{"compound": "wurtzite GaN", "space_group": "P63mc", "system": "Ge on Ga's site next to interstitial F, charge +1, spin 1/2, about C1 symmetry, nucleus: Ga with 4 N at 1.94 to 2.00 Å, 1.94 Å from the atom with the most spin", "method": "r²SCAN on HSE06 geometries", "remark": "this charge is never the stable one; the isotropic part lacks core polarization; in a test radical the isotropic part was over 25% off the all-electron value", "gallium-69 contact hyperfine constant [MHz]": -75.9, "axial hyperfine coupling constant b of ⁶⁹Ga (with A∥ = a + 2b) [MHz]": -2.26}